Simulation summary

Within DFT-r2SCAN, vacancy-mediated Pd diffusion in TiSi2 (Cmcm) (on Ti's site, paired with a vacancy of Ti, axes a < c < b) (remark: not checked against measurements; activation energies built on it missed their lab check) is found to have a diffusion barrier along [001] of 4.18 eV, an in-plane (010) migration barrier, upper bound of 4.79 eV, an upper bound on the 3D migration barrier of 6.01 eV and a maximum saddle-point energy of the dopant-moving jumps, with the lowest dopant–vacancy pair as zero of 4.18 eV.
Cu hopping between interstitial positions in GaSb-I (path: the lowest for long-range travel, charge +1) was studied in DFT-HSE06 (remark: not checked against measurements), where its migration energy barrier equals 0.13 eV.
Vacancy-mediated Sn diffusion in TaN (P-62m) (on Ta's site, paired with a vacancy of Ta) was studied in PBEsol on r2SCAN geometries (remark: not checked against measurements; activation energies built on it missed their lab check), where its diffusion barrier along [001] equals 4.58 eV, its upper bound on the 3D migration barrier equals 7.06 eV and its maximum saddle-point energy of the dopant-moving jumps, with the lowest dopant–vacancy pair as zero equals 0.77 eV.
Within RPBE on r2SCAN geometries, Os hopping between interstitial positions in Ti2CN (I4_1/amd) (an ordered alloy) (remark: not checked against measurements) is found to have a diffusion barrier along [100] of 0.91 eV, an activation energy for migration in three dimensions of 1.29 eV and a dissolution energy of Os at the rate-limiting saddle point (reference: bulk osmium) of 10.33 eV.
Within DFT-r2SCAN, (100) twin-boundary diffusion of the O vacancy in monoclinic HfO2 (charge 0) (remark: this method missed its lab check) is found to have a diffusion barrier along [010] of 2.61 eV.
Vacancy-mediated Sn diffusion in WC (P-6m2) (on C's site, paired with a vacancy of C) was studied in optB86b-vdW on r2SCAN geometries (remark: not checked against measurements; an upper bound; activation energies built on it missed their lab check), where its migration barrier within the (001) plane equals 3.71 eV, its upper bound on the 3D migration barrier equals 5.42 eV and its maximum saddle-point energy of the dopant-moving jumps, with the lowest dopant–vacancy pair as zero equals 3.17 eV.
Within DFT-PBEsol, Fe hopping between interstitial positions in MgO (Fm-3m) (path: the lowest for long-range travel, charge 0) (remark: not checked against measurements) is found to have a migration energy barrier of 0.10 eV.
Vacancy-mediated Zr diffusion in WSi2 (I4/mmm) (on W's site, paired with a vacancy of W) was studied in optB86b-vdW on r2SCAN geometries (remark: not checked against measurements; an upper bound; activation energies built on it missed their lab check), where its migration barrier within the (001) plane equals 6.53 eV, its upper bound on the 3D migration barrier equals 9.18 eV and its maximum saddle-point energy of the dopant-moving jumps, with the lowest dopant–vacancy pair as zero equals 4.55 eV.
Vacancy-mediated Zr diffusion in IrSi (Pnma) (on Ir's site, paired with a vacancy of Ir, axes b < a < c) was studied in RPBE on r2SCAN geometries (remark: not checked against measurements; activation energies built on it missed their lab check), where its diffusion barrier along [010] equals 2.29 eV, its upper bound on the 3D migration barrier equals 2.95 eV and its maximum saddle-point energy of the dopant-moving jumps, with the lowest dopant–vacancy pair as zero equals 2.29 eV.
Within RPBE on r2SCAN geometries, vacancy-mediated Zn diffusion in RhAl (Pm-3m) (on Al's site, paired with a vacancy of Al) (remark: not checked against measurements; activation energies built on it missed their lab check) is found to have an activation energy for migration in three dimensions of 1.91 eV and a maximum saddle-point energy of the dopant-moving jumps, with the lowest dopant–vacancy pair as zero of 1.71 eV.
Within DFT-r2SCAN, Sn hopping between interstitial positions in c-BN (path: the lowest for long-range travel, charge +2) (remark: not checked against measurements) is found to have a migration energy barrier of 7.05 eV.
Fe hopping between interstitial positions in MoC (P-6m2) was studied in RPBE on r2SCAN geometries (remark: not checked against measurements), where its migration barrier within the (001) plane equals 1.47 eV, its upper bound on the 3D migration barrier equals 3.59 eV and its dissolution energy of Fe at the rate-limiting saddle point (reference: bulk iron) equals 6.97 eV.
Within DFT-r2SCAN, in-plane migration of the F interstitial along the Σ3 (112)[1-10] symmetric tilt boundary of CsCl-structure IrAl (remark: not checked against measurements) is found to have a diffusion barrier along [1-10] of 1.72 eV, a diffusion barrier along [11-1] of 2.03 eV, an excess migration barrier over bulk for the easiest direction of 1.23 eV and a migration barrier in the easiest direction minus the bulk's, plus the segregation energy of -0.98 eV.
Within RPBE on r2SCAN geometries, vacancy-mediated Ca diffusion in NbB2 (P6/mmm) (on Nb's site, paired with a vacancy of Nb) (remark: not checked against measurements; activation energies built on it missed their lab check) is found to have a migration barrier within the (001) plane of 6.03 eV, an upper bound on the 3D migration barrier of 8.85 eV and a maximum saddle-point energy of the dopant-moving jumps, with the lowest dopant–vacancy pair as zero of 4.38 eV.
Ir migration by the vacancy mechanism in HfC (Fm-3m) (on Hf's site, paired with a vacancy of Hf) was studied in RPBE on r2SCAN geometries (remark: not checked against measurements; activation energies built on it missed their lab check), where its activation energy for migration in three dimensions equals 5.25 eV and its maximum saddle-point energy of the dopant-moving jumps, with the lowest dopant–vacancy pair as zero equals 4.38 eV.
Within optB86b-vdW on r2SCAN geometries, vacancy-mediated Nb diffusion in Re (P6_3/mmc) (on Re's site, paired with a vacancy of Re) (remark: not checked against measurements) is found to have a migration barrier within the (001) plane of 1.70 eV, an upper bound on the 3D migration barrier of 1.87 eV, a maximum saddle-point energy of the dopant-moving jumps, with the lowest dopant–vacancy pair as zero of 0.36 eV and a solute–vacancy binding energy (positive = attractive) of 0.31 eV.